DFT results

| Compound | Case | Theory | Remark | Result |
|---|---|---|---|---|
| polar orthorhombic (Pca21) HfO2 with Gd on 12.5% of the cation sites and compensating vacancies on 3.12% of the O sites | (111) film at -2% biaxial strain, one quasi-random Hf28Gd4O62 cell, lowest unconstrained path found for polarization reversal in 32 formula units | GGA-PBEsol | not checked against measurements | ΔEsw (switching barrier) 50.3 meV per formula unit |
| polar orthorhombic (Pca21) HfO2 with Er on 6.25% of the cation sites and compensating vacancies on 1.56% of the O sites | (001) film at +2% biaxial strain, one quasi-random Hf30Er2O63 cell, uniform polarization reversal with the polar and spacer layers swapping roles | r2SCAN+rVV10 | not checked against measurements; the path passes a structure below both polar states; probably an upper bound | ΔEsw (switching barrier) 21.4 meV per formula unit |
| polar orthorhombic (Pca21) ZrO2 with Sc on 12.5% of the cation sites and compensating vacancies on 3.12% of the O sites | (001) film at +2% biaxial strain, one quasi-random Zr28Sc4O62 cell, uniform polarization reversal with the polar and spacer layers swapping roles | r²SCAN | not checked against measurements; the polar phase is strongly distorted | ΔEsw (switching barrier) 21.0 meV per formula unit; energy offset of the reversed-polarization state from the starting state, without dopant migration 17.0 meV per formula unit; c-axis spontaneous polarization, half the polarization change on switching 31.0 μC/cm2 |
| Al0.75Sc0.25N (wurtzite), O content 6.25% of anion sites, compensating cation vacancies 2.08% of cation sites | (0001) film at +3% biaxial strain, one quasi-random Al35Sc12N45O3 cell, uniform polarization reversal through the layered hexagonal structure | DFT-LDA | not checked against measurements | ΔEsw (switching barrier) 68.0 meV per formula unit; energy offset of the reversed-polarization state from the starting state, without dopant migration 7.0 meV per formula unit |
| polar orthorhombic (Pca21) Hf0.5Zr0.5O2 with Li on 6.25% of the cation sites and compensating vacancies on 4.69% of the O sites | stress-free, one quasi-random Hf15Zr15Li2O61 cell, uniform polarization reversal with oxygen crossing the cation planes, through Pbcm | GGA-PBEsol | not checked against measurements; the polar phase is strongly distorted | ΔEsw (switching barrier) 163.5 meV per formula unit; energy offset of the reversed-polarization state from the starting state, without dopant migration 24.7 meV per formula unit; c-axis spontaneous polarization, half the polarization change on switching 70.5 μC/cm2 |
| polar orthorhombic (Pca21) ZrO2 with Y on 12.5% of the cation sites and compensating vacancies on 3.12% of the O sites | (001) film at +2% biaxial strain, one quasi-random Zr28Y4O62 cell, uniform polarization reversal with the polar and spacer layers swapping roles | DFT-LDA | not checked against measurements; a more distorted form of the stress-free polar phase is lower | ΔEsw (switching barrier) 20.5 meV per formula unit; energy offset of the reversed-polarization state from the starting state, without dopant migration 19.3 meV per formula unit; c-axis spontaneous polarization, half the polarization change on switching 40.4 μC/cm2 |
| polar orthorhombic (Pca21) HfO2 with Y on 6.25% of the cation sites and compensating vacancies on 1.56% of the O sites | (111) film at 0% biaxial strain, one quasi-random Hf30Y2O63 cell, lowest unconstrained path found for polarization reversal in 32 formula units | HSE06 on r2SCAN+rVV10 geometries | not checked against measurements | ΔEsw (switching barrier) 41.2 meV per formula unit |